Simulation summary

RbAuCl2 (space group R-3m), 197Au Mössbauer spectrum by r2SCAN+rVV10 => quadrupole splitting (Au) -4.21 mm/s, field gradient Vzz (Au) -39.7 ×10²¹ V/m², field gradient's asymmetry (Au) 0.00
Rb3CuO2 (space group P21/c), electrons by r2SCAN+SOC => Seebeck coefficient at 900 K (doping 1e+21 per cm³) -63 μV/K
tetragonal CsAuI3 perovskite (space group I4/mmm) by r2SCAN+rVV10 shifted to the HSE06 gap => refractive index at 589 nm 1.56
AuSb2P (space group Pmm2), 197Au Mössbauer spectrum by DFT (r2SCAN) => quadrupole splitting (Au) 1.02 mm/s, field gradient Vzz (Au) 9.57 ×10²¹ V/m², field gradient's asymmetry (Au) 0.05
Rb3Hg2Cl5F2 (space group I4/mmm) by r2SCAN+rVV10 => field gradient Vzz (Hg) -11.8 ×10²¹ V/m², field gradient's asymmetry (Hg) 0.00, quadrupole coupling size (Hg) 111 MHz, highest NQR line (Hg) 55.3 MHz
CaBi2Se4 (space group R-3m), electrons as charge carriers by HSE06+SOC => highest power factor over relaxation time (600 K) 6.3 ×10¹⁰ W/(m K² s), highest power factor over relaxation time (900 K) 13 ×10¹⁰ W/(m K² s)
KHC3O2 (space group P21/c) by r2SCAN+SOC (remark: The holes are so heavy that they may hop rather than move in bands, which the calculation assumes) => undoped Seebeck coefficient with scattering by density of states (900 K) -435 μV/K
K3SrAc2O6 (space group C2/m) by hybrid DFT (HSE06) => calculated band gap 0.18 eV
zircon-type scandium vanadate, interstitial vanadium, at the defect's most favorable μ limit by r2SCAN with HSE06 band edges (remark: further charges may be stable) => formation energy with Fermi level in mid gap -0.08 eV
BaLa2ZnO5 (space group I4/mcm) by r2SCAN with HSE06 band edges (remark: only lower bounds) => n type limit below conduction band 1.35 eV
ilmenite-type MnGeO3 (space group R-3) by DFT (r2SCAN) => Neel temperature 115 K, mean field temperature 203 K, Curie Weiss temperature -241 K, magnon bandwidth 21 meV, fastest magnon speed 7.2 km/s, slowest magnon speed 4.0 km/s; vs observed: Néel temperature = 94 K (ilmenite, Mössbauer), Curie-Weiss temperature = -245 K (ilmenite, dc susceptibility)
LiZn(CO3)(OH) (space group Pmn21), vacant hydrogen site, at the defect's most favorable μ limit by r2SCAN with HSE06 band edges => formation energy with Fermi level in mid gap 1.11 eV